Calculated properties

Within rVV10, triclinic C$_{8}$H$_{10}$ClN$_{3}$O in P-1, #2 (at 1 GPa) (remark: without LO-TO splitting) is found to have a highest Γ-point phonon frequency of 3430 cm-1.
monoclinic Cs$_{2}$BaCd$_{2}$Se$_{4}$ in C2/m, #12 was studied in WC, where its calculated band gap equals 1.38 eV.